Computed values

Crystal  System  Functional  Remark  Onset of the O K-edge absorption (where the cross-section reaches 0.25 Mb) [eV]  Centroid of the O K-edge absorption (over 528 to 548 eV) [eV]  Peak energy of the O K-edge absorption (1st of 3 peaks) [eV]  Peak energy of the O K-edge absorption (2nd of 3 peaks) [eV]  Peak energy of the O K-edge absorption (3rd of 3 peaks) [eV]
a-InGaZnO₄ model prepared by cooling at 3 K/ps  O atom (neighbours Ga at 1.86 Å (which has 3 O), Zn at 1.93 Å (4 O), In at 2.15 Å (5 O); 2.1 Å from the defect) at an O vacancy (charge 0; the missing O was bonded to 3 Ga; nearest metals Ga at 1.7 Å, Ga at 1.9 Å, Ga at 2.4 Å, Ga at 2.8 Å and Zn at 3.3 Å), broadening of 1 eV, energy axis shifted so the ZnO peak matches experiment  LAK with a full core hole on r2SCAN geometries  such values missed their lab check; a learned potential made the glass  531.35  538.43  533.5  536.1  545.1